r2SCAN meta-GGA run on AlSiO₃ (P3̄1m), lattice parameters set to InSiO₃ values finished: theoretical min. direct gap = 3.271 eV